Compound & Symmetry & Case & Theory & Result \\
\hline
Ga$_3$AlP$_2$Sb$_2$ & Cmm2, #35 & +1.5% uniaxial strain along [001] & PBEsol & energy relative to the unstrained cell 1.206 meV/atom; uniaxial stress, positive in tension 1.124 GPa \\
TiMo$_7$ & P4/mmm, #123 & -1% biaxial strain in the (001) plane & HISS & energy relative to the unstrained cell 5.818 meV/atom; mean in-plane stress, positive in tension -6.051 GPa \\
SnPb3STeSe2 & Pmm2 & +2% uniaxial strain along [100], other dimensions held & r2SCAN & energy relative to the unstrained cell 2.941 meV/atom; uniaxial stress, positive in tension 1.551 GPa \\
BSeCl & Amm2 & -1% uniaxial strain along [010] & r2SCAN+D3(BJ) & energy relative to the unstrained cell 0.121 meV/atom; uniaxial stress, positive in tension -0.161 GPa \\
GeGa$_2$O$_4$ & Ama2, #40 & -2% biaxial strain in the (010) plane & GFN1-xTB (tight binding) & energy relative to the unstrained cell 5.618 meV/atom; mean in-plane stress, positive in tension -2.923 GPa \\
magnesium aluminate spinel & Fd$\bar{3}$m, #227 & -0.8% biaxial strain in the (111) plane & PBEsol & energy relative to the unstrained cell 1.811 meV/atom; mean in-plane stress, positive in tension -3.531 GPa \\
c-zirconium(IV) nitride & - & +2% biaxial strain in the (001) plane & r2SCAN & energy relative to the unstrained cell 9.693 meV/atom; mean in-plane stress, positive in tension 6.364 GPa \\
magnesium germanium nitride & R3m, #160 & +3% biaxial strain in the (10-10) plane, other dimensions held & PBEsol & energy relative to the unstrained cell 20.53 meV/atom; mean in-plane stress, positive in tension 8.553 GPa \\
10H-zinc sulfide & P6$_3$mc, #186 & -0.75% biaxial strain in the (11-20) plane & r2SCAN & energy relative to the unstrained cell 0.966 meV/atom; mean in-plane stress, positive in tension -1.052 GPa \\
L12 titanium trialuminide & Pm$\bar{3}$m, #221 & +1% uniaxial strain along [110], other dimensions held & PET-OMAD-S (machine-learned potential) & energy relative to the unstrained cell 0.908 meV/atom; uniaxial stress, positive in tension 1.822 GPa \\
GaAl$_2$N$_2$P & Cm, #8 & +2.4% biaxial strain in the (100) plane, other dimensions held & PBEsol & energy relative to the unstrained cell 15.12 meV/atom; mean in-plane stress, positive in tension 7.264 GPa \\
Cs$_3$KAu$_2$AsP & Pm, #6 & -1% biaxial strain in the (001) plane & r2SCAN & energy relative to the unstrained cell 0.392 meV/atom; mean in-plane stress, positive in tension -0.184 GPa \\
SrAl$_2$C$_2$ & P$\bar{3}$m1, #164 & +0.5% biaxial strain in the (0001) plane & PBEsol & energy relative to the unstrained cell 0.578 meV/atom; mean in-plane stress, positive in tension 1.479 GPa \\
silver thiophosphate & Pmn2$_1$, #31 & -1% biaxial strain in the (100) plane & r2SCAN & energy relative to the unstrained cell 0.969 meV/atom; mean in-plane stress, positive in tension -0.727 GPa \\
Ca2SSe & R-3m & +1.5% uniaxial strain along [0001], other dimensions held & PBEsol & energy relative to the unstrained cell 1.566 meV/atom; uniaxial stress, positive in tension 1.437 GPa \\
InGa$_5$P$_5$Sb & P3m1, #156 & +2.4% biaxial strain in the (0001) plane & SevenNet-0 (machine-learned potential) & energy relative to the unstrained cell 8.734 meV/atom; mean in-plane stress, positive in tension 2.454 GPa \\
YSH & P63/mmc & +2% biaxial strain in the (11-20) plane & PET-OMat-S (machine-learned potential) & energy relative to the unstrained cell 7.378 meV/atom; mean in-plane stress, positive in tension 3.551 GPa \\
Pb$_2$CdS$_2$Se & Cm, #8 & +3% biaxial strain in the (001) plane & mBEEF & energy relative to the unstrained cell 6.425 meV/atom; mean in-plane stress, positive in tension 1.201 GPa \\
magnesium boron nitride & P4/mmm, #123 & +1.5% biaxial strain in the (001) plane & TPSS & energy relative to the unstrained cell 3.835 meV/atom; mean in-plane stress, positive in tension 3.787 GPa \\
Tl$_2$HSeBr & P2$_1$/m, #11 & +2.4% biaxial strain in the (001) plane & r2SCAN+rVV10 & energy relative to the unstrained cell 2.088 meV/atom; mean in-plane stress, positive in tension 0.506 GPa \\
Nb2FePtSn2 & I-42d & +3% biaxial strain in the (100) plane, other dimensions held & PBEsol & energy relative to the unstrained cell 38.07 meV/atom; mean in-plane stress, positive in tension 10.20 GPa \\
fluorite-type cobalt disilicide & Fm$\bar{3}$m, #225 & +1% biaxial strain in the (111) plane & CHGNet 0.3.0 (machine-learned potential) & energy relative to the unstrained cell 0.952 meV/atom; mean in-plane stress, positive in tension 1.036 GPa \\
half-Heusler NbIrGe & F$\bar{4}$3m, #216 & -1.5% uniaxial strain along [111] & PET-OMat-S (machine-learned potential) & energy relative to the unstrained cell 2.799 meV/atom; uniaxial stress, positive in tension -3.331 GPa \\
BaCO3 & R3m & +0.5% biaxial strain in the (0001) plane & PBEsol & energy relative to the unstrained cell 0.218 meV/atom; mean in-plane stress, positive in tension 0.483 GPa \\